First-principles data

RbTlHgTe2 (P2/c) by r2SCAN+rVV10 => nearest neighbours (Hg–Te) 2.67 Å, nearest neighbours (Tl–Te) 3.16 Å, nearest neighbours (Rb–Te) 3.66 Å
CaNiAs2O7 (P2_1/c) by r2SCAN+U => hole mass (along b) 11 m_e
Y3ScIn12 (P4/mmm) by DFT (r2SCAN) => field gradient Vzz (Sc) -0.57 ×10²¹ V/m², field gradient's asymmetry (Sc) 0.00, quadrupole coupling size (Sc) 3.01 MHz, highest NQR line (Sc) 0.644 MHz
Y2BiFeO7 (Imma) by r2SCAN+U => mean Bader charge (Y) 2.28 e, mean Bader charge (Bi) 2.60 e, mean Bader charge (Fe) 1.95 e, mean Bader charge (O) -1.30 e
YbCo2Ge2 (I4/mmm) by DFT (r2SCAN) => unscreened plasma energy of free electrons 3.12 eV, least unscreened plasma energy over polarisations 2.89 eV, plasmonic quality −ε1/ε2 at 633 nm 0.10, sunlight absorbed by an opaque piece 47 %, daylight through a 10 nm film 40 %, mean interband ε2 from 800 to 2500 nm 34
MgTaCoIr (F-43m) by DFT (r2SCAN) => permittivity at 633 nm (ε1) 15, permittivity at 633 nm (ε2) 20
SbOF3 (P2_1/c) by r2SCAN + SOC => valence spin splitting 0.00 meV, valence spin splitting coefficient α 0.00 eV Å, conduction spin splitting 0.00 meV, conduction spin splitting coefficient α 0.00 eV Å
C12H15ClO3 (P2_1) by r2SCAN+rVV10 => electrons per atom (filled shells, C 2p) 2.8, band centre from the valence band top (filled shells, C 2p) -4.33 eV, electrons per atom (filled shells, H 1s) 0.7, band centre from the valence band top (filled shells, H 1s) -4.75 eV, electrons per atom (filled shells, O 2p) 4.6, band centre from the valence band top (filled shells, O 2p) -3.66 eV
NiRhCm2O6 (P2_1/c) by r2SCAN+U => field gradient Vzz (Ni) -1.65 ×10²¹ V/m², field gradient's asymmetry (Ni) 0.42, quadrupole coupling size (Ni) 6.48 MHz, highest NQR line (Ni) 3.33 MHz, field gradient Vzz (Rh) -5.56 ×10²¹ V/m², field gradient's asymmetry (Rh) 0.73
Sc2Ni2Au (P4/mbm) by DFT (r2SCAN) => mean Bader charge (Sc) 1.58 e, mean Bader charge (Ni) -0.98 e, mean Bader charge (Au) -1.19 e
Ti10O13 (C2/m) by r2SCAN+U => calculated band gap 0.00 eV
LiZnIn2Br5 (Cmc21) by r2SCAN+rVV10 => electrons per atom (filled shells, Zn 3d) 10, band centre from the valence band top (filled shells, Zn 3d) -7.40 eV, electrons per atom (filled shells, In 5s) 1.9, band centre from the valence band top (filled shells, In 5s) -2.80 eV, electrons per atom (filled shells, In 5p) 0.9, electrons per atom (filled shells, Br 4p) 5.5